Relaxed structures from a DFT study of randomly placed W atoms on Zr sites in ZrN (Fm-3m); 12.0 per 100 lattice sites, or 24% of the Zr sites

They can include metastable forms, forms that only their symmetry keeps from distorting, and reference structures, such as a clean host or a free molecule. Many lattices were held, and may come from another functional. Learned potentials proposed many of the starting structures, and made any amorphous part.

A periodic cell (104 N, 25 W and 79 Zr atoms), relaxed in PBEsol with the lattice free:
208
Lattice="6.745 -9.004 6.7575 -11.2257 -6.735 0.0077 4.4885 -6.719 -11.2089" pbc="T T T"
N -4.499 -15.744 -8.973
Zr -4.473 -13.442 -8.972
N -4.516 -11.227 -8.983
N -0.014 -11.201 -9.015
Zr 4.515 -8.989 -8.971
N -2.262 -8.937 -8.956
Zr 2.159 -6.679 -9.013
N 4.467 -6.74 -8.952
N -2.27 -13.474 -8.903
Zr -0.052 -13.441 -8.948
Zr -2.243 -11.233 -8.934
Zr 2.2 -11.198 -8.886
Zr -0.028 -8.983 -8.905
N 2.231 -8.946 -8.939
N -2.261 -15.657 -6.756
W -4.573 -11.127 -6.792
W 0.123 -11.098 -6.814
N 0.025 -17.972 -6.723
Zr -4.433 -15.796 -6.718
Zr -0.063 -15.753 -6.689
N 2.233 -15.709 -6.68
N 4.552 -13.465 -6.686
N -4.522 -13.414 -6.737
Zr -2.263 -13.369 -6.683
N 0.014 -13.369 -6.706
N 2.301 -11.261 -6.676
N -6.747 -11.226 -6.694
Zr 4.581 -11.22 -6.723
N 6.881 -11.23 -6.67
W 2.112 -9.121 -6.734
Zr -2.284 -8.999 -6.685
N 4.397 -8.987 -6.745
N -0.043 -8.925 -6.729
N -4.457 -8.817 -6.715
N 2.189 -6.869 -6.685
Zr -0.05 -6.667 -6.729
Zr 4.442 -6.746 -6.689
Zr 2.263 -4.522 -6.67
W -2.135 -17.802 -6.59
Zr 2.296 -13.478 -6.636
N -2.204 -11.183 -6.611
Zr 6.796 -13.405 -6.494
W -2.338 -15.927 -4.562
W 4.335 -13.482 -4.558
N -4.436 -11.198 -4.559
N -0.021 -11.195 -4.59
N -4.451 -6.735 -4.628
Zr 2.264 -20.22 -4.475
N -2.422 -18.185 -4.549
Zr -0.08 -17.977 -4.478
Zr 4.541 -17.946 -4.478
W 6.72 -15.933 -4.521
N -4.503 -15.65 -4.519
N -0.073 -15.711 -4.46
Zr 2.284 -15.685 -4.454
N 8.871 -15.711 -4.455
Zr 11.166 -15.706 -4.463
N -2.241 -13.651 -4.502
Zr -4.432 -13.388 -4.503
Zr -0.054 -13.418 -4.487
Zr 2.286 -11.254 -4.476
N 4.588 -11.299 -4.492
N -6.708 -8.952 -4.547
Zr -4.471 -8.978 -4.493
N -2.229 -8.999 -4.488
Zr 0.017 -8.974 -4.539
Zr 4.445 -8.964 -4.523
N 2.236 -8.922 -4.541
N -0.002 -6.738 -4.504
W 2.333 -6.669 -4.465
N 4.526 -6.727 -4.457
N 0.053 -20.21 -4.447
N 2.235 -17.97 -4.442
N 6.782 -18.025 -4.442
N 4.573 -15.645 -4.421
W 9.144 -13.609 -4.4
W -2.236 -11.345 -4.373
Zr -6.742 -11.204 -4.425
W 6.737 -11.041 -4.368
Zr 0.031 -4.502 -4.421
N 2.255 -4.479 -4.425
N 2.202 -13.46 -4.272
N 6.67 -13.541 -4.264
W -2.318 -6.635 -4.335
W -6.645 -9.037 -2.408
Zr -2.288 -18.013 -2.29
Zr -4.468 -15.762 -2.297
N -2.228 -15.745 -2.318
N 6.682 -15.726 -2.317
Zr -2.249 -13.451 -2.298
N 4.369 -13.462 -2.286
N 6.732 -11.368 -2.274
Zr 4.526 -11.285 -2.262
Zr -2.242 -8.965 -2.275
N -0.012 -8.974 -2.28
N 4.49 -8.981 -2.253
N -4.495 -8.943 -2.256
Zr -4.532 -6.711 -2.256
Zr 0 -6.731 -2.254
Zr -2.193 -4.486 -2.279
W -0.087 -2.27 -2.28
Zr -0.018 -20.236 -2.217
N -0.02 -17.971 -2.203
Zr 2.256 -18.013 -2.179
Zr 0.026 -15.692 -2.203
N 2.251 -15.725 -2.232
Zr 4.473 -15.627 -2.18
N -4.473 -13.473 -2.231
N -0.024 -13.466 -2.245
N 8.854 -13.484 -2.225
N 2.259 -11.337 -2.214
Zr -4.505 -11.185 -2.241
N -2.254 -11.205 -2.216
Zr 0.002 -11.236 -2.246
Zr 2.237 -8.965 -2.23
N -2.268 -6.728 -2.197
N 2.242 -6.706 -2.226
Zr 4.486 -6.726 -2.236
N 0.041 -4.473 -2.207
Zr 2.29 -4.42 -2.174
W 6.646 -13.577 -2.055
N -6.721 -11.172 -2.084
N -9.002 -8.963 -2.107
N -6.721 -6.805 -2.053
W 2.086 -13.565 -2.046
N -6.783 -9.089 -0.192
W 2.137 -15.54 -0.095
W 0.181 -13.545 -0.113
W 4.731 -13.385 -0.092
N -6.763 -4.625 -0.084
Zr -4.539 -4.499 -0.054
N 0.132 -2.221 -0.066
N -2.213 -18.003 0.02
Zr 0.066 -18.002 0.04
N -4.443 -15.738 -0.003
Zr -2.222 -15.734 0.021
Zr -4.513 -13.454 0.026
N -2.094 -13.502 -0.014
N 2.48 -13.485 0.039
N 0.014 -11.333 0.025
Zr 2.248 -11.255 0.01
Zr 6.73 -11.298 -0.017
N -4.464 -11.223 -0.009
Zr -2.221 -11.24 0.005
N 4.489 -11.242 0.023
Zr -4.556 -8.975 -0.013
N -2.294 -8.984 0.002
Zr 0.003 -8.984 0.021
N 2.268 -8.986 0.011
Zr 4.52 -9.004 0.031
N 4.501 -6.792 0.014
N -9.036 -6.709 0.019
N -4.598 -6.731 0.001
Zr -2.224 -6.739 -0.011
N 0.016 -6.715 0.037
N -2.227 -4.476 0
Zr 0.072 -4.453 0.035
Zr -2.228 -2.238 -0.03
N 0.016 -15.71 0.071
N 4.392 -15.606 0.123
N 6.833 -13.49 0.115
W -6.628 -11.384 0.097
W -8.832 -8.816 0.084
W -6.864 -6.87 0.135
Zr 2.284 -6.673 0.075
N 2.405 -4.347 0.136
N 0.055 -13.496 2.119
N 4.539 -13.521 2.114
Zr -6.786 -8.997 2.134
N -2.237 -11.254 2.24
Zr -4.537 -11.235 2.241
Zr -2.204 -17.965 2.339
Zr -4.456 -15.758 2.305
N -2.198 -15.748 2.288
Zr 0.032 -15.708 2.329
N -4.461 -13.491 2.282
Zr -2.185 -13.507 2.297
Zr 2.282 -13.529 2.304
Zr 0.056 -11.287 2.308
Zr 4.537 -11.261 2.309
N 6.78 -11.269 2.252
N -4.515 -8.986 2.258
Zr -2.241 -8.996 2.271
N 0.013 -8.996 2.297
Zr 2.254 -8.973 2.252
N 4.506 -8.991 2.308
N -2.241 -6.735 2.262
Zr 0.051 -6.712 2.296
Zr 4.495 -6.686 2.252
N -0.073 -4.496 2.256
W 2.105 -4.518 2.264
N -6.869 -11.207 2.386
N 2.285 -11.234 2.364
N 2.277 -6.705 2.369
W 0.002 -13.534 4.403
N -4.464 -15.769 4.528
Zr -4.522 -13.476 4.536
N -2.23 -13.503 4.527
N 2.232 -13.339 4.503
N 0.037 -11.322 4.517
N 4.391 -11.259 4.521
Zr -2.207 -11.248 4.503
N 2.276 -8.909 4.54
Zr -2.149 -15.767 4.569
W 2.148 -11.053 4.617
Zr 0.064 -8.985 4.55
Zr 4.491 -9.024 4.551
N 4.518 -6.656 4.588

A periodic cell (104 N, 25 W and 79 Zr atoms), relaxed in PBEsol with the lattice free:
208
Lattice="-11.2475 0.0192 -6.7659 -4.4728 8.9526 8.9519 4.4679 8.9932 -8.995" pbc="T T T"
N -6.65 8.92 -13.659
W -4.406 8.871 -13.658
Zr -8.962 6.755 -11.319
N -9 8.993 -11.283
Zr -6.687 8.985 -11.32
N -4.528 9.059 -11.286
N -6.797 11.239 -11.278
N -6.735 6.745 -11.214
Zr -4.497 6.756 -11.196
Zr -2.365 9.026 -11.178
N -0.042 9.032 -11.227
W -4.627 11.303 -11.205
N -8.993 13.502 -11.239
Zr -9.013 4.482 -9.05
W -2.117 6.795 -9.114
N -6.725 8.989 -9.056
N -4.35 11.056 -9.085
Zr -6.684 11.233 -9.057
W -2.101 11.416 -9.086
N -6.794 4.513 -8.986
N -4.313 6.607 -8.966
N -8.99 6.759 -9.026
Zr -6.662 6.755 -8.999
Zr -0.079 8.944 -8.985
Zr -8.991 9.02 -9.013
N 2.146 9.008 -8.984
N -2.354 9.067 -8.987
N -8.981 11.266 -9.042
Zr -9.003 13.521 -9.003
N -6.775 13.494 -9.014
W -4.538 8.863 -8.904
N -4.556 4.672 -6.857
W -4.609 6.886 -6.901
N -2.144 11.201 -6.856
Zr -2.231 13.427 -6.86
N -9.025 4.472 -6.757
N 2.166 6.743 -6.795
N -11.222 6.754 -6.816
N -6.791 6.762 -6.804
N -2.392 6.775 -6.806
Zr -2.339 8.923 -6.802
Zr 2.299 8.95 -6.785
N -8.975 9.001 -6.774
Zr -6.681 8.981 -6.797
N -0.02 9.068 -6.756
N -6.749 11.196 -6.802
Zr -4.513 11.243 -6.835
N 2.274 11.179 -6.762
N -11.25 11.255 -6.784
Zr -9.003 11.27 -6.779
W -6.639 13.374 -6.755
N -4.457 13.45 -6.83
N -8.916 13.621 -6.774
N -6.762 15.613 -6.804
Zr -9.032 2.239 -6.734
N -6.784 2.265 -6.741
Zr -6.715 4.519 -6.71
Zr -2.399 4.615 -6.738
Zr -9.007 6.723 -6.746
Zr -0.065 6.754 -6.724
N -4.499 8.999 -6.664
N -11.073 15.807 -6.74
W -8.846 15.884 -6.659
W 0.106 11.269 -6.604
W -11.203 6.561 -4.651
N -4.344 6.777 -4.712
W -4.554 4.38 -4.617
W -9.182 4.66 -4.573
Zr -6.597 6.737 -4.588
N -6.753 8.967 -4.558
N -2.36 8.954 -4.555
Zr -6.717 11.213 -4.562
N -4.474 11.228 -4.582
Zr -2.234 11.227 -4.555
N -11.229 13.509 -4.558
Zr -8.984 13.481 -4.568
Zr -4.514 13.48 -4.57
Zr -0.005 13.471 -4.58
Zr -6.816 15.726 -4.564
Zr -11.167 2.199 -4.497
N -8.993 2.236 -4.458
Zr -6.769 2.318 -4.476
N -11.421 4.433 -4.516
N -6.9 4.531 -4.501
Zr -0.026 4.496 -4.526
N -2.366 4.599 -4.493
N 0.066 6.736 -4.496
N -8.985 6.757 -4.525
W -2.115 6.795 -4.532
Zr -9.03 8.988 -4.526
Zr -0.055 8.969 -4.528
Zr -11.267 11.202 -4.532
N -8.988 11.24 -4.511
Zr 2.219 11.243 -4.541
N -2.255 13.443 -4.502
N -6.751 13.476 -4.534
N -9.152 15.745 -4.537
N -4.512 15.715 -4.531
N -4.527 2.236 -4.439
N -11.227 8.831 -4.44
W -4.571 9.078 -4.375
N -0.004 11.223 -4.448
W -11.366 15.717 -4.401
Zr -11.207 4.486 -2.352
N -8.981 4.471 -2.402
N -4.511 4.524 -2.381
N -11.248 6.737 -2.435
Zr -4.447 6.723 -2.39
Zr 0.004 2.257 -2.271
Zr -6.727 4.495 -2.303
Zr -13.478 6.748 -2.28
Zr -9.041 6.749 -2.311
N -6.737 6.735 -2.32
Zr -0.063 6.721 -2.306
Zr -2.268 8.935 -2.311
N -8.985 8.996 -2.288
Zr -6.709 8.979 -2.316
N 0.005 8.992 -2.26
N -13.41 9.061 -2.299
N -11.332 11.136 -2.295
Zr -4.497 11.219 -2.312
N -2.265 11.197 -2.305
Zr -0.033 11.281 -2.254
Zr -11.209 13.458 -2.297
N -8.984 13.499 -2.334
N -4.477 13.46 -2.303
N -0.071 13.621 -2.318
N -2.212 15.639 -2.291
N -6.753 15.743 -2.324
W 0.015 15.846 -2.264
N -6.848 2.267 -2.215
Zr -4.527 2.305 -2.17
N -2.274 2.266 -2.241
Zr -2.302 4.546 -2.243
N -0.024 4.488 -2.229
N -2.262 6.745 -2.222
W -11.199 8.892 -2.172
N -4.493 8.968 -2.241
N -6.755 11.239 -2.231
Zr -8.99 11.268 -2.242
W -2.248 13.384 -2.177
Zr -6.772 13.499 -2.215
Zr -4.535 15.705 -2.242
W -9.116 13.332 -0.199
W -0.144 17.885 -0.183
Zr -9.032 4.42 -0.086
W -4.638 4.42 -0.133
N -6.798 4.532 -0.081
N -4.362 6.631 -0.098
N -8.991 6.718 -0.067
Zr -11.275 6.766 -0.06
N -6.77 8.928 -0.065
Zr -13.469 8.968 -0.098
Zr -9.019 9.006 -0.062
Zr -11.228 11.223 -0.077
N -4.485 11.239 -0.058
Zr -2.234 11.235 -0.058
Zr -0.005 13.521 -0.059
Zr -2.124 15.73 -0.087
N -0.046 2.192 0.009
Zr -2.279 2.255 0.028
Zr -6.719 6.749 -0.049
N -11.238 9.001 0.013
Zr -4.506 8.975 -0.037
N -2.264 8.976 -0.048
Zr -0.023 8.953 -0.003
W -6.671 11.057 -0.002
N -13.466 11.201 -0.017
N -8.896 11.234 0
N -6.857 13.458 -0.028
Zr -4.525 13.503 -0.044
N -2.26 13.475 -0.023
N -4.391 15.706 -0.008
Zr -0.05 4.521 0.065
N -2.404 4.563 0.109
N -13.537 6.761 0.103
W -2.122 6.8 0.133
N -4.498 2.274 0.167
N -4.495 4.4 2.043
N -2.137 6.499 2.236
Zr -9.012 6.695 2.195
N -6.728 6.712 2.224
Zr -4.438 6.688 2.164
N -4.456 8.939 2.211
Zr -2.205 8.892 2.212
N -13.647 8.956 2.186
Zr -11.3 8.967 2.227
N -9 8.99 2.205
Zr -6.718 8.996 2.189
Zr -4.516 11.207 2.194
Zr -8.985 11.286 2.235
N -6.753 11.278 2.179
N -4.539 13.462 2.188
Zr -2.211 13.463 2.193
N -2.263 11.179 2.29
W -2.437 4.295 2.381
Zr -4.473 8.968 4.437
N -4.52 11.206 4.44
Zr -6.772 11.259 4.449
N -2.241 13.449 4.425
Zr -6.67 6.682 4.504
N -4.449 6.72 4.495
N -11.215 8.996 4.483
Zr -9.002 8.963 4.462
N -6.737 8.973 4.471
W -2.321 11.273 4.562
N -4.447 9.003 6.675
Zr -6.678 8.964 6.754

A periodic cell (104 N, 25 W and 79 Zr atoms), relaxed in PBEsol with the lattice free:
208
Lattice="-0.0288 -8.9869 8.9875 -4.4845 8.9579 8.9731 -13.4694 -2.2668 -2.2237" pbc="T T T"
Zr -11.218 -2.267 0.037
N -13.474 -2.242 0.008
Zr -9.001 -0.006 0.047
N -6.75 -0.047 0.031
N -8.918 -2.241 0.277
N -8.994 -4.402 2.141
Zr -11.164 -4.514 2.241
Zr -4.537 -2.263 2.224
N -6.845 -2.243 2.193
N -2.262 -2.243 2.248
Zr -2.279 0.023 2.248
W -4.409 2.123 2.162
N -13.445 -4.527 2.301
Zr -13.473 -2.261 2.256
N -11.193 -2.256 2.285
N -13.464 0.001 2.265
Zr -11.177 -0.014 2.314
Zr -6.785 -0.009 2.272
N -4.536 -0.042 2.269
N -8.976 0.112 2.271
N -6.731 2.218 2.265
W -9.014 -2.103 2.472
W -8.971 -0.179 4.358
N -8.997 2.105 4.379
Zr -13.437 -8.991 4.544
Zr -11.236 -6.781 4.544
Zr -6.76 -6.736 4.513
Zr -8.994 -4.576 4.458
N -11.232 -4.515 4.527
Zr -4.504 -4.544 4.539
N -2.24 -4.526 4.53
Zr -11.212 -2.253 4.519
Zr -6.798 -2.266 4.529
N -4.538 -2.271 4.503
Zr -2.257 -2.265 4.495
Zr -4.538 0.012 4.518
N -2.279 0.006 4.513
Zr -15.697 2.236 4.476
N -13.458 2.245 4.512
Zr -11.222 2.194 4.524
Zr -6.767 2.179 4.491
N -4.533 2.246 4.476
Zr -2.294 2.244 4.488
N -13.484 -6.763 4.571
N -8.992 -6.787 4.588
Zr -13.495 -4.54 4.566
N -6.753 -4.507 4.555
N -13.485 -2.278 4.563
N -9.003 -2.328 4.604
Zr -13.477 -0.018 4.558
N -11.158 -0.017 4.622
N -6.823 -0.042 4.58
W -4.333 -6.906 6.626
N -9.007 -0.014 6.607
W -11.175 -9.046 6.703
N -13.448 -8.893 6.749
N -8.947 -4.508 6.737
N -11.23 -2.102 6.733
N -6.762 -2.147 6.746
N -4.482 -0.107 6.731
W -6.574 0.135 6.745
W -13.367 2.062 6.681
N -15.611 2.18 6.742
Zr -8.994 2.217 6.739
N -11.217 2.272 6.736
N -6.762 2.258 6.71
N -4.493 4.371 6.688
N -9.007 4.462 6.721
Zr -6.76 4.491 6.684
Zr -13.489 -11.227 6.757
N -8.995 -9.024 6.784
N -11.392 -6.785 6.778
Zr -9.012 -6.752 6.768
N -2.202 -6.772 6.762
W -13.662 -6.683 6.816
N -6.637 -6.715 6.753
N -4.523 -4.732 6.797
N -13.446 -4.528 6.809
W -6.692 -4.478 6.816
Zr -2.233 -4.494 6.817
Zr -11.231 -4.447 6.81
Zr -4.532 -2.399 6.786
Zr -8.993 -2.262 6.792
N -2.284 -2.284 6.754
Zr -15.773 -0.086 6.807
N -13.498 -0.084 6.777
Zr -2.253 -0.041 6.764
W -11.343 0.131 6.811
W -4.574 2.123 6.78
N -2.338 2.216 6.759
N -13.469 4.292 6.761
Zr -15.7 4.451 6.767
Zr -11.247 4.506 6.78
Zr -9.035 6.69 6.755
Zr -13.452 -2.276 6.858
Zr -13.459 6.67 6.894
W -11.267 -2.364 8.832
N -2.276 -8.954 8.919
N -8.982 -6.775 8.929
N -4.527 -6.601 8.908
W -4.74 -4.424 8.884
W -2.11 -2.384 8.91
N -6.749 -0.049 8.938
Zr -11.279 2.2 8.944
Zr -6.691 2.195 8.934
Zr -4.5 4.424 8.946
W -13.476 4.616 8.909
W -11.231 6.669 8.939
N -4.495 6.726 8.949
Zr -13.492 -8.959 8.958
N -11.265 -8.982 8.985
Zr -4.524 -8.932 9.021
N -13.49 -6.696 8.998
Zr -11.241 -6.741 9.006
Zr -6.708 -6.717 8.996
Zr -2.342 -6.723 8.985
N -11.264 -4.503 9.046
N -6.837 -4.521 8.988
N -2.47 -4.484 8.998
N -15.737 -4.358 8.997
Zr -6.757 -2.309 8.976
N -4.391 -2.286 8.978
W -15.844 -2.125 9.003
N -11.225 -0.106 8.989
Zr -9.023 -0.065 8.965
N -15.628 0.022 9
Zr -13.401 -0.044 8.996
Zr -4.494 -0.027 8.951
Zr -15.638 2.231 8.997
N -8.986 2.2 8.976
N -13.456 2.324 9.009
Zr -17.946 4.433 9.001
N -15.66 4.444 8.979
N -11.286 4.458 8.995
Zr -8.979 4.472 8.972
N -6.741 4.461 8.953
Zr -6.733 6.728 8.969
N -9.012 6.753 8.962
Zr -9.037 -4.544 9.06
Zr -13.523 -4.429 9.063
N -9.061 -2.303 9.051
N -2.238 -0.161 9.057
N -4.49 2.189 9.056
N -13.509 -2.222 9.192
W -9.064 -6.665 11.068
N -4.543 -4.601 11.093
N -11.056 -2.271 11.114
Zr -13.514 -6.74 11.244
N -2.278 -6.703 11.217
Zr -6.801 -4.551 11.239
Zr -2.257 -4.466 11.173
N -15.558 -2.416 11.174
N -6.65 -2.314 11.204
Zr -4.464 -2.304 11.187
W -8.784 -2.158 11.181
Zr -15.683 -0.092 11.182
Zr -11.252 -0.125 11.246
Zr -6.767 -0.074 11.219
N -13.46 0.024 11.234
N -8.998 -0.037 11.238
N -4.506 -0.018 11.185
N -15.658 2.176 11.244
N -11.266 2.188 11.215
Zr -8.998 2.206 11.223
N -6.629 2.187 11.222
N -4.458 4.36 11.198
Zr -11.319 4.47 11.179
Zr -6.727 4.458 11.222
N -11.242 -6.723 11.271
W -15.773 -4.647 11.317
N -13.565 -4.44 11.277
Zr -11.248 -4.428 11.275
N -9.045 -4.425 11.259
W -4.318 2.145 11.329
N -9.019 4.453 11.252
W -13.324 -2.266 11.378
W -13.45 2.295 11.423
W -11.389 -2.291 13.293
N -6.762 -4.536 13.435
Zr -4.505 -4.525 13.438
N -2.276 -4.544 13.434
N -9.121 -2.279 13.382
Zr -6.79 -2.255 13.432
N -4.517 -2.273 13.435
N -15.721 -0.052 13.448
Zr -4.408 -0.04 13.418
Zr -4.486 4.434 13.426
N -15.73 -4.509 13.502
Zr -13.51 -4.478 13.473
N -11.277 -4.489 13.503
Zr -9.033 -4.506 13.455
Zr -15.727 -2.272 13.498
Zr -13.51 -0.064 13.484
N -11.252 -0.08 13.476
Zr -8.99 -0.045 13.515
N -6.693 -0.03 13.471
N -9.01 2.184 13.462
Zr -6.758 2.185 13.505
N -4.489 2.192 13.477
N -13.504 -2.267 13.577
N -11.283 -2.287 15.591
N -15.724 -2.292 15.731
Zr -4.474 -2.277 15.673
N -6.769 -2.205 15.697
Zr -11.267 -0.098 15.749
W -6.905 0.016 15.67
N -4.593 -0.033 15.686
N -9.062 -0.064 15.757
